Formula	System	Method	Remark	Result
WCl6 on am-Al2O3 with a surface OH concentration of 7.2×10¹⁴ cm⁻²	adsorbed as the whole molecule, 0.90 per square nanometre	r²SCAN+rVV10	one small patch, and a learned potential made the glass; the surface is metastable, as it has a lower form; a bond of the surface opens	deformation energy of the surface 0.02 eV; deformation energy of the adsorbate 0.02 eV; interaction energy of the deformed adsorbate and surface -0.89 eV; nonlocal dispersion term of the adsorption energy -0.52 eV
atomic Cl adsorbed on bare tetragonal SrTiO3(001), TiO2-ended	adsorbate loading of 0.83 per nm²	r²SCAN+rVV10	a self-trapped state could be lower; the gap nearly closes, so it's sensitive to the cell and method; the real surface's reconstruction is left out	deformation energy of the surface 1.05 eV; interaction energy of the deformed adsorbate and surface -2.92 eV; nonlocal dispersion term of the adsorption energy -0.11 eV; zero-point energy change on adsorption 0.03 eV; highest harmonic wavenumber of the adsorbate 416 cm-1
SiMe3(NMe2) adsorbed on bare Si(100), with buckled dimers (p(2×2))	adsorbed as the whole molecule, 0.85 per square nanometre	r²SCAN+rVV10	-	deformation energy of the surface 0.45 eV; deformation energy of the adsorbate 0.45 eV; interaction energy of the deformed adsorbate and surface -2.60 eV; nonlocal dispersion term of the adsorption energy -0.51 eV
O3 on TiN(111) with θ(O) = 1 ML in the next N lattice positions and θ(H) = 1/3 ML on top of the O	adsorbed as the whole molecule, 1.08 per square nanometre	r²SCAN+rVV10	an idealized termination; at best metastable, as a reacted form is lower in r2SCAN+rVV10; a bond of the surface opens	deformation energy of the surface 3.57 eV; deformation energy of the adsorbate 1.59 eV; interaction energy of the deformed adsorbate and surface -8.93 eV; nonlocal dispersion term of the adsorption energy -0.05 eV; zero-point energy change on adsorption 0.04 eV; highest harmonic wavenumber of the adsorbate 918 cm-1
HF adsorbed on bare Re(0001)	coverage 0.95 per nm², intact	r²SCAN+rVV10	-	deformation energy of the surface 0.01 eV; deformation energy of the adsorbate 0.02 eV; interaction energy of the deformed adsorbate and surface -0.36 eV; nonlocal dispersion term of the adsorption energy -0.11 eV; zero-point energy change on adsorption 0.03 eV; highest harmonic wavenumber of the adsorbate 3594 cm-1
PH3 adsorbed on the hydroxylated (110) surface of rutile SnO2 carrying 4.7 terminal and 4.7 bridging OH per nm²	adsorbed as the whole molecule, 0.78 per square nanometre	r²SCAN+rVV10	-	deformation energy of the surface 0.05 eV; deformation energy of the adsorbate 0.01 eV; interaction energy of the deformed adsorbate and surface -0.36 eV; nonlocal dispersion term of the adsorption energy -0.14 eV; zero-point energy change on adsorption 0.05 eV; highest harmonic wavenumber of the adsorbate 2438 cm-1
SO2 adsorbed on a free monolayer of MoS2	coverage 0.72 per nm², intact	r²SCAN+rVV10	-	deformation energy of the surface 0.00 eV; deformation energy of the adsorbate 0.00 eV; interaction energy of the deformed adsorbate and surface -0.24 eV; nonlocal dispersion term of the adsorption energy -0.16 eV; zero-point energy change on adsorption 0.02 eV; highest harmonic wavenumber of the adsorbate 1352 cm-1
NbCl5 on the hydroxylated (-111) facet of monoclinic-phase ZrO2 bearing 4.5 bridging OH nm⁻²	adsorbed as the whole molecule, 0.75 per square nanometre	r²SCAN+rVV10	a bond of the surface opens	deformation energy of the surface 3.03 eV; deformation energy of the adsorbate 1.59 eV; interaction energy of the deformed adsorbate and surface -7.52 eV; nonlocal dispersion term of the adsorption energy -0.63 eV; zero-point energy change on adsorption 0.02 eV; highest harmonic wavenumber of the adsorbate 390 cm-1
methanol molecule adsorbed on the clean (100) surface of MgO	adsorbed as the whole molecule, 0.71 per square nanometre	r²SCAN+rVV10	-	deformation energy of the surface 0.11 eV; deformation energy of the adsorbate 0.04 eV; interaction energy of the deformed adsorbate and surface -0.88 eV; nonlocal dispersion term of the adsorption energy -0.15 eV; zero-point energy change on adsorption 0.05 eV; highest harmonic wavenumber of the adsorbate 3117 cm-1
SiMe3(NEt2) adsorbed on β-Si3N4(0001) with 6.0 NH2 and 6.0 NH per nm²	adsorbed as the whole molecule, 0.67 per square nanometre	r²SCAN+rVV10	-	deformation energy of the surface 0.01 eV; deformation energy of the adsorbate 0.01 eV; interaction energy of the deformed adsorbate and surface -0.65 eV; nonlocal dispersion term of the adsorption energy -0.43 eV
tricarbonyl(2,3-dimethylbutadiene)ruthenium adsorbed on W(110), with half a layer of O in threefold hollows (2×1)	adsorbed as the whole molecule, 0.88 per square nanometre	r²SCAN+rVV10	at best metastable, as a reacted form is lower in r2SCAN+rVV10	deformation energy of the surface 0.64 eV; deformation energy of the adsorbate 4.21 eV; interaction energy of the deformed adsorbate and surface -6.66 eV; nonlocal dispersion term of the adsorption energy -1.16 eV
InMe3 adsorbed on hydroxylated monoclinic HfO2(-111), with 2.3 terminal OH and 2.3 bridging OH per nm²	adsorbed as the whole molecule, 0.76 per square nanometre	r²SCAN+rVV10	-	deformation energy of the surface 1.01 eV; deformation energy of the adsorbate 1.46 eV; interaction energy of the deformed adsorbate and surface -3.94 eV; nonlocal dispersion term of the adsorption energy -0.54 eV
acetic acid adsorbed on Si0.5Ge0.5(100)-(2×1), with one H on each dimer atom	adsorbed as the whole molecule, 0.82 per square nanometre	r²SCAN+rVV10	one random arrangement of the alloy; at best metastable, as a reacted form is lower in r2SCAN+rVV10	deformation energy of the surface 0.01 eV; deformation energy of the adsorbate 0.01 eV; interaction energy of the deformed adsorbate and surface -0.40 eV; nonlocal dispersion term of the adsorption energy -0.21 eV
Si(nPr)Cl3 adsorbed on bare α-MoO3(010)	adsorbed as the whole molecule, 0.77 per square nanometre	r²SCAN+rVV10	-	deformation energy of the surface 0.02 eV; deformation energy of the adsorbate 0.05 eV; interaction energy of the deformed adsorbate and surface -0.49 eV; nonlocal dispersion term of the adsorption energy -0.36 eV
CF4 on am-SiO2 with a surface OH concentration of 4.1×10¹⁴ cm⁻²	adsorbed as the whole molecule, 0.69 per square nanometre	r²SCAN+rVV10	one small patch, and a learned potential made the glass; the surface is metastable, as it has a lower form	deformation energy of the surface 0.00 eV; deformation energy of the adsorbate 0.00 eV; interaction energy of the deformed adsorbate and surface -0.36 eV; nonlocal dispersion term of the adsorption energy -0.22 eV; zero-point energy change on adsorption 0.01 eV; highest harmonic wavenumber of the adsorbate 1242 cm-1
H2O2 adsorbed on a bare NiAl(110) slab	adsorbed as the whole molecule, 1.08 per square nanometre	r²SCAN+rVV10	at best metastable, as a reacted form is lower in r2SCAN+rVV10	deformation energy of the surface 0.04 eV; deformation energy of the adsorbate 0.04 eV; interaction energy of the deformed adsorbate and surface -0.84 eV; nonlocal dispersion term of the adsorption energy -0.16 eV; zero-point energy change on adsorption 0.01 eV; highest harmonic wavenumber of the adsorbate 3555 cm-1
adsorbed SiH2 on bare Co(0001)	adsorbed as the whole molecule, 1.19 per square nanometre	r²SCAN+rVV10	-	deformation energy of the surface 0.09 eV; deformation energy of the adsorbate 0.25 eV; interaction energy of the deformed adsorbate and surface -4.43 eV; nonlocal dispersion term of the adsorption energy -0.24 eV; zero-point energy change on adsorption 0.11 eV; highest harmonic wavenumber of the adsorbate 2195 cm-1
pyrrole adsorbed on Ir(111), with a quarter layer of O in fcc hollows (2×2)	adsorbed as the whole molecule, 0.98 per square nanometre	r²SCAN+rVV10	a bond of the surface opens	deformation energy of the surface 2.59 eV; deformation energy of the adsorbate 4.34 eV; interaction energy of the deformed adsorbate and surface -9.16 eV; nonlocal dispersion term of the adsorption energy -0.65 eV
ZrCl4 on hydroxylated β-Ga2O3(010) carrying 5.8 on-top and 5.8 bridging OH groups per square nanometre	adsorbed as the whole molecule, 0.73 per square nanometre	r²SCAN+rVV10	partly dissociated, with a bond stretched by over 18%; at best metastable, as a reacted form is lower in r2SCAN+rVV10	deformation energy of the surface 2.57 eV; deformation energy of the adsorbate 3.40 eV; interaction energy of the deformed adsorbate and surface -8.47 eV; nonlocal dispersion term of the adsorption energy -0.69 eV; zero-point energy change on adsorption 0.04 eV; highest harmonic wavenumber of the adsorbate 397 cm-1
ZrCl4/r-TiO2(110) (clean)	adsorbed as the whole molecule, 0.87 per square nanometre	r²SCAN+rVV10	at best metastable, as a reacted form is lower in r2SCAN+rVV10	deformation energy of the surface 2.46 eV; deformation energy of the adsorbate 3.21 eV; interaction energy of the deformed adsorbate and surface -7.94 eV; nonlocal dispersion term of the adsorption energy -0.65 eV; zero-point energy change on adsorption 0.04 eV; highest harmonic wavenumber of the adsorbate 388 cm-1
EtI adsorbed on Ru(0001), with a full layer of H in fcc hollows	adsorbed as the whole molecule, 0.99 per square nanometre	r²SCAN+rVV10	-	deformation energy of the surface 0.01 eV; deformation energy of the adsorbate 0.00 eV; interaction energy of the deformed adsorbate and surface -0.47 eV; nonlocal dispersion term of the adsorption energy -0.33 eV
EtCOOH adsorbed on Mo(110), with half a layer of O in threefold hollows (2×1)	adsorbed as the whole molecule, 0.89 per square nanometre	r²SCAN+rVV10	-	deformation energy of the surface 0.15 eV; deformation energy of the adsorbate 0.38 eV; interaction energy of the deformed adsorbate and surface -2.07 eV; nonlocal dispersion term of the adsorption energy -0.43 eV
ZnEt2 adsorbed on hydroxylated bixbyite In2O3(111), with 3.4 bridging OH per nm²	adsorbed as the whole molecule, 0.56 per square nanometre	r²SCAN+rVV10	at best metastable, as a reacted form is lower in r2SCAN+rVV10; a bond of the surface opens	deformation energy of the surface 0.60 eV; deformation energy of the adsorbate 0.92 eV; interaction energy of the deformed adsorbate and surface -2.73 eV; nonlocal dispersion term of the adsorption energy -0.56 eV
Ta(NMe2)5 adsorbed on 4H-SiC(0001), with one H on each top Si atom	adsorbed as the whole molecule, 1.02 per square nanometre	r²SCAN+rVV10	-	deformation energy of the surface 0.00 eV; deformation energy of the adsorbate 0.03 eV; interaction energy of the deformed adsorbate and surface -0.62 eV; nonlocal dispersion term of the adsorption energy -0.61 eV
AlHMe2 adsorbed on bare cubic TaN(100), distorted	adsorbed as the whole molecule, 0.65 per square nanometre	r²SCAN+rVV10	the thin slab distorts; the surface is metastable, as it has a lower form	deformation energy of the surface 0.44 eV; deformation energy of the adsorbate 0.89 eV; interaction energy of the deformed adsorbate and surface -4.25 eV; nonlocal dispersion term of the adsorption energy -0.36 eV
TiCl4 adsorption complex on hydroxylated wz-ZnO(10-10) (3.0 terminal OH/nm², 3.0 bridging OH/nm², 3.0 H2O/nm²)	adsorbed as the whole molecule, 0.75 per square nanometre	r²SCAN+rVV10	partly dissociated, with a bond stretched by over 18%; a bond of the surface opens	deformation energy of the surface 4.13 eV; deformation energy of the adsorbate 3.18 eV; interaction energy of the deformed adsorbate and surface -9.33 eV; nonlocal dispersion term of the adsorption energy -0.50 eV; zero-point energy change on adsorption 0.03 eV; highest harmonic wavenumber of the adsorbate 899 cm-1
SiH2(NHtBu)2 adsorbed on a free sheet of graphene	adsorbed as the whole molecule, 0.77 per square nanometre	r²SCAN+rVV10	-	deformation energy of the surface 0.00 eV; deformation energy of the adsorbate 0.07 eV; interaction energy of the deformed adsorbate and surface -0.70 eV; nonlocal dispersion term of the adsorption energy -0.50 eV
SiH(NMe2)3 adsorbed on hydroxylated bixbyite Y2O3(111), with 3.1 bridging OH per nm²	adsorbed as the whole molecule, 0.52 per square nanometre	r²SCAN+rVV10	-	deformation energy of the surface 1.23 eV; deformation energy of the adsorbate 3.85 eV; interaction energy of the deformed adsorbate and surface -6.38 eV; nonlocal dispersion term of the adsorption energy -0.71 eV
MoCl5 adsorbed on a bare Cu2O(111) slab	adsorbed as the whole molecule, 0.81 per square nanometre	r²SCAN+rVV10	partly dissociated, with a bond stretched by over 18%; the gap nearly closes, so it's sensitive to the cell and method; distant slab atoms move, so it may depend on the cell's size; the surface is metastable, as it has a lower form; at best metastable, as a reacted form is lower in r2SCAN+rVV10	deformation energy of the surface 1.20 eV; deformation energy of the adsorbate 2.74 eV; interaction energy of the deformed adsorbate and surface -8.71 eV; nonlocal dispersion term of the adsorption energy -0.64 eV; zero-point energy change on adsorption 0.03 eV; highest harmonic wavenumber of the adsorbate 395 cm-1
DMAS on bare Al(111)	adsorbed as the whole molecule, 0.91 per square nanometre	r²SCAN+rVV10	-	deformation energy of the surface 0.25 eV; deformation energy of the adsorbate 0.22 eV; interaction energy of the deformed adsorbate and surface -1.12 eV; nonlocal dispersion term of the adsorption energy -0.34 eV
Me2AlCl on Ge(111) whose top Ge atoms each carry one H	adsorbed as the whole molecule, 0.80 per square nanometre	r²SCAN+rVV10	-	deformation energy of the surface 0.04 eV; deformation energy of the adsorbate 0.08 eV; interaction energy of the deformed adsorbate and surface -0.62 eV; nonlocal dispersion term of the adsorption energy -0.25 eV
H2O on bare beta-Mo2N(001)	adsorbed as the whole molecule, 0.69 per square nanometre	r²SCAN+rVV10	the surface is metastable, as it has a lower form	deformation energy of the surface 0.06 eV; deformation energy of the adsorbate 0.01 eV; interaction energy of the deformed adsorbate and surface -0.95 eV; nonlocal dispersion term of the adsorption energy -0.15 eV; zero-point energy change on adsorption 0.09 eV; highest harmonic wavenumber of the adsorbate 3767 cm-1